Calculated properties

Cl-site S in C21H14BrClN2 (P-1) was studied in HSE06 hybrid DFT, where its charge-state transition level (-/0) referenced to the VBM equals 2.25 eV and its charge-state transition level (-/0) under the CBM equals 1.76 eV.
Within r2SCAN meta-GGA, the (101) surface of SrZnAsF (P4/nmm) (ending in As over ZnF) is found to have a surface energy per unit area of 0.7 J/m2.
A substitutionally disordered alloy of PdSeS (S content 75%) (P42/m) was studied in r2SCAN meta-GGA, where its mean nearest-neighbour Pd–Se distance equals 2.44 Å and its mean nearest-neighbour Pd–S distance equals 2.36 Å.
Within HSE06 hybrid DFT, a S monovacancy in Tl3Cu3Ta2S8 (C2) (4c site (0.17, 1.0, 0.93)) (remark: further charges may be stable) is found to have a charge-state transition level (+/2+) referenced to the VBM of 0.51 eV, a charge-state transition level (+/2+) under the CBM of 2.11 eV, a charge-state transition level (0/+) referenced to the VBM of 1.11 eV, a charge-state transition level (0/+) under the CBM of 1.51 eV, a charge-state transition level (-/0) referenced to the VBM of 2.38 eV and a charge-state transition level (-/0) under the CBM of 0.24 eV.
Within r2SCAN meta-GGA, a bismuth trifluoride(10-10) slab (P-3c1) (terminated by F over BiF, F, F and BiF, from the bulk band edges) is found to have a valence band maximum below the vacuum level of 7.9 eV.
Within r²SCAN with HSE06 band edges, Se vacancy in ZnBe3Se4 (P-43m) (remark: further charges may be stable) is found to have an unpaired-spin count for q = +2 of 0.00, an unpaired-spin count for q = 0 of 0.00, an unpaired-spin count for q = -1 of 1 and an unpaired-spin count for q = -2 of 0.00.
O-site F paired with Hf-site Y in ordered Hf0.5Zr0.5O2 (Pc) (long-range-ordered alloy) was studied in r2SCAN meta-GGA, where its metastable charge-state transition level (-/0) referenced to the VBM equals 4.57 eV and its metastable charge-state transition level (2-/-) referenced to the VBM equals 4.50 eV.
S-site Br in GeAsS (Pnna) was studied in r²SCAN+rVV10 with HSE06 band edges (remark: further charges may be stable), where its emission bandwidth at 300 K for hole capture by a center of charge -1 equals 0.33 eV.
a C16H14CaN2O4(010) slab (C2/c) (terminated by 2 O over 2 H and 2 H, from the bulk band edges) was studied in r²SCAN+rVV10, where its valence band maximum below the vacuum level equals 6.5 eV.
Within HSE06 hybrid DFT, a Ba12Cl5F19(10-10) slab (P-62m) (terminated by Cl over Ba, from the bulk band edges) is found to have a conduction band minimum below the vacuum level of 0.1 eV.
The (10-10) surface of SrAs2O6 (P-31m) (ending in half a plane of SrO2 over As) was studied in r2SCAN meta-GGA, where its occupied surface-state level above the bulk VBM equals 0.62 eV and its isotropic part of the surface stress tensor (positive for tension) equals 0.2 N/m.
Within r²SCAN+rVV10, a USbTe(001) slab (P4/nmm) (terminated by Te over U) is found to have a WF of 4.8 eV.
Within r²SCAN with HSE06 band edges, O vacancy in BaZr(PO4)2 (P-3m1) (site 2d at 1/3 2/3 0.05, in the growth that favours it most) (remark: further charges may be stable; The perfect crystal gains by a distortion that a defect or a carrier set off in another calculation, so it is probably unstable at 0 K, and these numbers are for the undistorted form) is found to have a formation energy (charge +2, Fermi level at VBM) of -4.09 eV, a formation energy (charge +1, Fermi level at VBM) of -1.88 eV and a formation energy (charge 0, Fermi level at VBM) of 0.91 eV.
Ti-site Ta in Ba4TiN4 (P-1) (μi fixed by the host's decomposition phases) was studied in r²SCAN with HSE06 band edges, where its formation energy (charge +1, Fermi level at VBM) equals -1.37 eV and its formation energy (charge 0, Fermi level at VBM) equals 0.28 eV.
Within PBE0, Hf-site Al paired with Hf-site Ca in monoclinic hafnium oxide (remark: the host may rearrange around Al_Hf–Ca_Hf(0); the host may rearrange around Ca_Hf(0)) is found to have a binding energy Eb ((Al_Hf-Ca_Hf)^× from Al_Hf^× + Ca_Hf^×, energy released on pairing) of 1.18 eV.
a LaNiO3(0001) slab (R-3c) (terminated by Ni over LaO3 and, on the other side, terminated by LaO3 over Ni) was studied in r2SCAN meta-GGA, where its average surface energy equals 1.70 J/m2 and its average of the principal surface stresses (mean of both faces, tension positive) equals -0.1 N/m.